- Au3In2Sn3 (Pm), -3.6% equibiaxial strain in (010): DFT-PBE longest Sn–neighbour distance in the first coordination sphere 3.584 Å
- Sn3SeTe2 (C2/m), +0.8% axial strain in the [010] direction: DFT-r2SCAN longest Sn–neighbour distance in the first coordination sphere 3.214 Å, avg. transverse strain ε_T -0.230 %